DFT results

When one impact of a neutral 4 eV Xe atom on pristine Pt(111) (angle to normal: 45°, impact parameters: 0.44 Å and 1.89 Å (two top-layer Pt atoms), slab temperature: 0 K) is calculated with r2SCAN molecular dynamics (remark: one trajectory, not a mean), the maximum Xe penetration depth (measured from the highest target atom, negative above it) is -2.01 Å, the nearest approach of the impinging particle to any platinum atom is 2.41 Å and the maximum recoil energy of any Pt target atom is 0.34 eV.